orthorhombic HfMoP2 (space group Imm2), -0.8% uniaxial deformation along [001] / SevenNet-0 (machine-learned potential) (remark: doubtful: it relaxed to a cell whose proportions differ from the given one's by over 8%) / energy difference ΔE with respect to the unstrained lattice: 0.421 meV/atom / σ_uniaxial (tensile > 0): -1.009 GPa
TiSnS4, 2D sheet / DFT (PBE) / mean NN distance: 2.485 Å / distance between the outermost atomic planes: 2.904 Å / length of lattice vector a: 3.550 Å / lattice parameter b: 6.301 Å / ⟨dNN⟩ (Ti site, 6-fold coordination): 2.469 Å
Fe3NiB2 (space group Cmcm), +2% biaxial strain in the (001) plane / WC / net magnetization: 0.99 Bohr magnetons per atom
orthorhombic LiCo2Ga3O8 (space group Pmna) / PBE+U / net magnetization: 0.00 Bohr magnetons per atom
Ba2PbZr3O9 (space group P4/mmm) / SevenNet-0 (machine-learned potential) / lowest optical phonon frequency at Γ (imaginary shown as negative): -102.7 1/cm
orthorhombic SnSi3C2Ge2 (space group Pmm2) / PET-MAD-S 1.6 (machine-learned potential) (remark: doubtful: it relaxed to a cell whose proportions differ from the given one's by over 8%) / ΔHf: 0.39 eV/atom
trigonal InAl2P3 (space group P3m1) / r2SCAN meta-GGA / CBM effective mass: 0.35 m_e
tetragonal ordered ZnSe0.25Te0.75 (space group I-42m) / HSE06@PBE / computed energy band gap: 2.01 eV